compound	space group	system	functional	theoretical direct gap E_g,dir [eV]
Ba3Ti2SnO9	Cmmm	at 2.5 GPa	rev-vdW-DF2	2.402